DFT results

Formula, Space group, System, Method, Remark, Axial ⁵¹V hyperfine coupling b (A∥ = a + 2b) [MHz]
OZn, -, "vanadium atom occupying a Zn lattice site, charge +2, spin 1/2, about Cs symmetry, nucleus: V with 4 O at 1.80 to 1.82 Å, part of the defect and with the most spin", DD-PBE0 on HSE06 geometries, "transition-metal guests' couplings missed their lab check; the orbital term is left out, and may be large", -107
alpha-quartz SiO2, P3221, "vanadium (V, which isn't a vacancy) on Si's site, charge 0, spin 1/2, about C2 symmetry, nucleus: V with 4 O at 1.76 to 1.77 Å, part of the defect and with the most spin", r2SCAN on HSE06 geometries, "transition-metal guests' couplings missed their lab check; the orbital term is left out, and may be large", -93.1